Simulation summary

Within r2SCAN, the (0001) I1 intrinsic stacking fault in hexagonal Hf (P63/mmc) (remark: not checked against measurements) is found to have a planar fault energy of 201 mJ/m² and an unrelaxed fault energy of 206 mJ/m².
the gas-phase reaction AlMe2(OEt) → AlMe2 + OEt was studied in PBE0-D3(BJ) (remark: not checked against measurements), where its BDE at 298 K equals 456.7 kJ mol⁻¹ and its ΔS(298 K, 1 bar) for the reaction equals 170 J/(mol K).
gaseous Zr(OEt)2 (name: diethoxozirconium) was studied in ωB97M-V without VV10//ωB97X-D3(BJ) (remark: a ground state's spin is unsure; spin-contaminated), where its electric dipole moment equals 2.09 D.
TiCl4 on an a-Ta2O5 surface with an OH density of 4.7 nm⁻² (molecular adsorption, coverage 0.79 nm⁻²) was studied in r2SCAN+rVV10 (remark: distant slab atoms move, so it may depend on the cell's size; one small patch, and a learned potential made the glass; the surface is metastable, as it has a lower form), where its slab deformation energy equals 2.14 eV, its adsorbate strain energy (distortion/interaction analysis) equals 2.28 eV, its interaction energy of the deformed adsorbate and surface equals -5.92 eV, its nonlocal dispersion component of E_ads equals -0.56 eV, its zero-point vibrational energy difference upon adsorption equals 0.03 eV and its maximum harmonic frequency of the adsorbate equals 446 cm-1.
W_2/ZnO(10-10) (wurtzite, bare surface) (most stable cluster geometry obtained, surface reaction not included) was studied in rev-vdW-DF2 (remark: the same calculation in r2SCAN+rVV10 missed its lab check; rests on an intact structure that is metastable against reacting with the surface), where its binding energy per atom relative to isolated adatoms (positive = bound) equals 2.07 eV, its energy required to detach a single atom from the cluster onto the bare surface as an isolated adatom equals 4.14 eV, its excess energy per atom relative to the bulk metal equals 3.68 eV and its binding energy per atom relative to free atoms (positive = bound) equals 5.05 eV.
the SiH2N(CH3)2···OH complex in the exit channel of the gas-phase abstraction reaction between SiH3N(CH3)2 and atomic oxygen (total spin 1) was studied in PW6B95-D3(BJ)//ωB97X-D3(BJ) (remark: not checked against measurements), where its ΔH(298 K) relative to separated reactants equals -75.0 kJ mol⁻¹.
An ordered monolayer of the aminosilane C10H17NSi (O-H* + R-SiMe2(NMe2) → O-SiMe2R* + HNMe2, R = phenyl) on α-quartz SiO2(0001) with 9.7 geminal silanols per nm² (3.25 molecules per nm², 2 per cell) was studied in rev-vdW-DF2 (remark: includes a rearrangement of the surface), where its average number of bonds to the surface equals 1 per molecule and its average adsorbate–substrate bond length d(Si–O) equals 1.69 Å.
A Ga atom (with a share of the trapped electrons; neighbours O at 1.89, 1.93 and 1.98 Å; nearest metal Ga at 2.59 Å; 1.46 Å from the defect) at an O vacancy (charge 0; the missing O was bonded to 1 In and 2 Ga; nearest metals Ga at 1.5 Å, Ga at 1.5 Å, In at 2.3 Å, Ga at 2.7 Å and Ga at 3.5 Å) in a-In–Ga–Zn–O with cation ratio In:Ga:Zn = 2:3:1 was studied in LAK on r2SCAN geometries (remark: such values missed their lab check; a learned potential made the glass), where its ⁷¹Ga quadrupole coupling C_Q (eQV_zz/h) equals -21.7 MHz and its asymmetry parameter of the nuclear quadrupole interaction equals 0.37.
Within detailed balance with unit sticking on RPBE//rev-vdW-DF2, Al(C2H5)2F adspecies on the Al termination of RuAl(100) (remark: the same calculation in rev-vdW-DF2 missed its lab check on binding energies) is found to have a base-10 logarithm of the desorption rate constant in s⁻¹ at 200 °C of 8.8, a base-10 logarithm of the desorption rate constant in s⁻¹ at 300 °C of 10.5 and a base-10 logarithm of the desorption rate constant in s⁻¹ at 400 °C of 11.7.
Ti(CH3)Cl3 adsorbed on Al-terminated γ-TiAl(110) was studied in rev-vdW-DF2, where its shortest bond between an Ti atom of the adsorbate and an Ti atom of the surface equals 2.74 Å, its closest Ti(ads)–Al(surf) contact equals 2.76 Å, its closest C(ads)–Al(surf) contact equals 2.16 Å, its closest Cl(ads)–Al(surf) contact equals 2.34 Å, its titanium–carbon bond length in the adsorbate equals 2.33 Å and its longest C-H bond length in the adsorbate equals 1.11 Å.
Within r2SCAN+rVV10, a free-standing (011) film of 4 cation layers cut from polar orthorhombic (Pca21) Hf0.5Zr0.5O2 (polar axis c, Hf and Zr in alternate planes, with 1 × (F⁻ added on the positive face and O replaced by F on the negative face) per 37 Å² cell) (remark: not checked against measurements; the k-mesh can miss a band edge) is found to have an ionization potential of the positively poled surface of 8.39 eV, an IP (P⁻ surface) of 6.52 eV, an electron affinity of the positive polar surface of 4.09 eV, an electron affinity of the negative polar surface of 2.22 eV and a computed E_gap (counting any surface states) of 4.31 eV.
Within ωB97X-D3(BJ), the reactant complex of the gas-phase oxidative addition Rh(MeCp) + HI → RhH(MeCp)I (total spin 1) is found to have an entropy with respect to the infinitely separated reactants (298 K, 1 bar) of -120.6 J/(mol K), a Hirshfeld fragment charge (first reactant) of -0.14 e and a fragment spin population of reactant 1 of 1.92.
gaseous SiEtF3 (name: ethyltrifluorosilane) was studied in ωB97M-V//ωB97X-D3(BJ) (remark: the ion is at best metastable; a dipole-bound anion wouldn't show in this basis), where its AEA equals -0.93 eV.
N interstitial migration in tetragonal intermetallic CuAl2 (I4/mcm) was studied in PBEsol on rescaled r2SCAN geometries (remark: not checked against measurements), where its 3D migration energy barrier Em without zero-point correction equals 2.40 eV and its activation energy for three-dimensional migration including r2SCAN zero-point energy equals 2.37 eV.
Dissolved Ni in ZrB2 (P6/mmm) (rich limits set by the pure elements or spontaneous vacancies, ignoring other compounds) was studied in optB86b-vdW on r2SCAN geometries (remark: the same calculation in r2SCAN missed its lab check; may not be converged with the cell's size; this route is in doubt), where its activation energy for Zr-vacancy-mediated diffusion at equilibrium under Zr-rich conditions, referenced to the most stable site equals 13.68 eV and its equilibrium activation energy Q for diffusion via Zr vacancies in the B-rich limit, measured from its lowest-energy site equals 6.37 eV.
the isolated neutral Li–O diatomic system (lowest-energy state found, classical scattering from the repulsive branch, as a function of c.m. collision energy) was studied in scalar-relativistic MP2 (remark: not checked against measurements), where its MTCS at 100 eV equals 0.806 Å², its MTCS at 300 eV equals 0.352 Å², its MTCS at 1000 eV equals 0.123 Å² and its MTCS at 3000 eV equals 0.0354 Å².
The reaction Si-N + NH3 → Si-NH2 + H-N of one molecule with one Si-N bond in glassy Si2N2O (one site picked for a low product, d(Si–N) = 1.87 Å, CN(attacked Si) = 1 O + 3 N, CN(leaving N) = 3 Si, ∠Si–N–Si = 89° and 153° to this bond) was studied in rev-vdW-DF2 on r2SCAN+rVV10 geometries (remark: not checked against measurements; a learned potential made the glass), where its insertion energy of the intact molecule from the gas phase to a site beside the bond in the empty glass equals -0.36 eV.
Within r2SCAN, interstitial hydrogen in amorphous indium gallium zinc oxide (In:Ga:Zn = 2:2:1) (168-atom supercell, sample 4, EF at the CBM, referenced to ½H2) (remark: a learned potential made the glass; the activation energy is too high, to judge by measurements) is found to have an E_form,min + E_mig (long-range), charge +1 of 0.18 eV.
one H2O molecule incorporated in a-In2O3 (intact or as two OH groups) (at a site beside a void where it rests at charge 0 as two hydroxyls, with O bonded to In at 2.19 Å, In at 2.20 Å, In at 2.62 Å, and O bonded to In at 2.21 Å, In at 2.23 Å) was studied in HISS (remark: a learned potential made the glass; not checked against measurements, and a related check on crystals missed; one site in one model), where its energy of two hydroxyls relative to the intact molecule equals -0.26 eV.
Interstitial Mn in monoclinic HfO2 (P21/c) was studied in r2SCAN with HSE06 band edges (remark: a lower state may be missing; less sure for a partly filled d or f shell; an unsure finite-size correction; the carriers may be the host's own; a charge may not be stable; the host's gap may be too narrow), where its (4+/3+) charge transition level above the VBM equals 0.49 eV and its (4+/3+) charge transition level below the CBM equals 5.20 eV.
Within PBEsol on r2SCAN geometries, a single interstitial Cu atom in a-Zn2SiO4 (charge +2, Fermi level at the gap centre, ⟨lowest-energy site⟩ averaged over the simulation cells) (remark: not checked against measurements; a learned potential made the glass) is found to have a formation energy with μ_Cu = E(bulk Cu) of 0.68 eV and an incorporation energy relative to an isolated Cu atom of -3.39 eV.
Within PBEsol on r2SCAN geometries, an extra Ru atom in amorphous Al2SiO5 (charge 0, mean over cells' lowest sites) (remark: not checked against measurements; a learned potential made the glass) is found to have a formation energy with μ_Ru = E(bulk Ru) of 4.03 eV and an incorporation energy relative to an isolated Ru atom of -3.74 eV.
the oxidation by aqueous H2O2 of the Si-Si bond at a (100)-like Si(OH)2-Si edge site of the H-terminated Si10 cage model of silicon (stepwise oxidation mechanism, 3 additional explicit waters, etchant concentration 1 mol/L) was studied in ωB97M-V/SMD//B3LYP-D4 (remark: this method missed its lab check; in ωB97M-V/SMD it lies below a neighboring minimum, so is no barrier from that side), where its first transition-state free energy with respect to infinitely separated reactants (silicon–oxygen bond formation and hydrogen transfer, 25 °C) equals 68.0 kJ mol⁻¹.
Within HSE06, interstitial H near the interface of fully strained Si0.5Ge0.5 on Si(001) (site 8.1 Å into the Si0.5Ge0.5 layer from interface 1, +1 charge state bonded to 1 Ge + 1 Si, -1 charge state bonded to 1 Si) (remark: one site in one model; a metastable level; this method missed its lab check) is found to have a +1/0 CTL relative to the Si0.5Ge0.5 VBM of 0.56 eV, an Ec − E(+1/0), Si0.5Ge0.5 of 0.18 eV, an E(+1/0) − EV, with EV of Si of 1.07 eV and an energy from the +1/0 defect level up to the conduction band minimum of silicon of 0.06 eV.
Within r2SCAN molecular dynamics, the recoil ejection of Cl from the surface of OH/H-terminated Si(100)-(2×1) (one of each per dimer, all OH on the same side of the row) after replacement of 1.7 OH per nm² by Cl (5.115 eV primary knock-on atom Cl, 0.10 Å deeper than the outermost atom, 1 Cl–Si bond to the slab, directed along the normal toward vacuum, 1.18 nm² cell, 0 K, one simulation) is found to have an out-of-plane kinetic energy of the chlorine atom at 10.3 fs of 4.24 eV, an out-of-plane kinetic energy of the chlorine atom at 22.3 fs of 3.02 eV, an out-of-plane kinetic energy of the chlorine atom at 34.3 fs of 2.17 eV, an out-of-plane kinetic energy of the chlorine atom at 50.8 fs of 1.41 eV and an out-of-plane kinetic energy of the chlorine atom at 70.3 fs of 1.02 eV.
MoCl5 adsorbed on a full inhibitor layer of butanoic acid (bound by nPrCOOH → C4H7O* + O* + ½ H2; 3.9 per nm²) on bare Mo(110) (1.54 nm² cell, gas at 10 Pa) was studied in transition-state theory on r2SCAN+rVV10 (remark: not checked against measurements; the adsorbed precursor is ionized, so this holds only at about one per cell; with estimated vibrations), where its log10 of the equilibrium fractional coverage by the intact molecule at 400 °C, ignoring reactions equals -4.1.
The etch step (*N)2(*NH)Si(OH) + HF(g) + HF(g) → (*N)2SiF(OH)···*NH2 + HF(g) (HF adding across the Si-N back bond (to *NH), with a second HF as the proton's relay) on β-Si3N4(0001) with surface group densities of 6.0 nm⁻² for OH and 6.0 nm⁻² for NH (1.50 nm² surface cell) was studied in RPBE//r2SCAN+rVV10 (remark: not checked against measurements; the surface is metastable, as it has a lower form), where its combined adsorption energy E_ads of both molecules in the pre-reaction complex (negative if favourable) equals -0.48 eV, its energy of reaction for infinitely separated reactants and products equals 0.92 eV, its energy of the separated products relative to the separated reactants for the best site found equals 0.84 eV, its reaction energy from separated reactants to adsorbed products equals 0.57 eV and its energy required to desorb the volatile reaction product equals 0.35 eV.
a niobium adatom on ruthenium (0001) was studied in r2SCAN+rVV10, where its closest Ru separation at the energetically most favourable adsorption site equals 2.39 Å, its perpendicular height over the clean surface's highest atom, in the most favorable site equals 1.79 Å, its net Bader charge at the lowest-energy adsorption site equals 0.88 e, its absolute Hirshfeld spin moment of the adatom at its most stable site equals 0.00 μ_B and its ΔE(hcp − fcc) equals -0.469 eV.
Within r2SCAN on PBEsol geometries, interstitial H at the dislocation whose line lies at 60° to its 1/2⟨110⟩ Burgers vector in cubic Cu (Fm-3m) (b = 1/2⟨110⟩, line direction ⟨110⟩, slip plane (111), defect spacing of 7.6 Å along the line) (remark: this method missed its lab check) is found to have a binding energy to the dislocation (positive = attractive) of 0.13 eV.
orthorhombic Cu3Ge (with lattice parameters ordered a < b) was studied in RPBE (remark: not checked against measurements), where its λe-ph equals 0.339, its λtr (∥ a) equals 0.350, its transport electron-phonon coupling constant λtr along b equals 0.350, its c-axis transport electron–phonon coupling constant equals 0.361 and its logarithmically averaged phonon energy ħω_log equals 13.2 meV.
the La_Hf–V_O defect pair at a 90° head-to-tail domain wall on the (011) plane of ferroelectric HfO2 (Pca21) (a twin that exchanges b and c, by the operation (a,c,b), charge +1, defect at (0, 0, 0) and (0.25, -0.25, -0.25) of the non-polar parent's cell, 3-fold O site, one defect per 74 Å² of wall, wall moving with oxygen staying in its cation tetrahedron) was studied in r2SCAN+rVV10 (remark: not checked against measurements; the periodic cell distorts the wall's potential step; the wall slides freely from some places; only estimated from the clean wall's barrier; uncorrected for its images' field, which can attract the wall), where its overall activation energy for the domain wall to cross the defect, easier direction equals 0.752 eV and its overall activation energy for the domain wall to cross the defect, harder direction equals 0.753 eV.
gaseous W(NtBu)(NMe2) (name: (tert-butylimido)(dimethylamido)tungsten) was studied in ωB97M-V//ωB97X-D3(BJ) (remark: a ground state's spin is unsure; spin-contaminated), where its W 5d contribution to the orbital from which the electron is removed in vertical ionisation equals 63 %, its N 2p contribution to the orbital from which the electron is removed in vertical ionisation equals 27 %, its H 1s contribution to the orbital from which the electron is removed in vertical ionisation equals 4 %, its fraction of the orbital vacated by vertical ionization not spanned by the occupied free-atom shells equals 5 % and its hole-orbital RMS radius (vertical ionisation) equals 1.8 Å.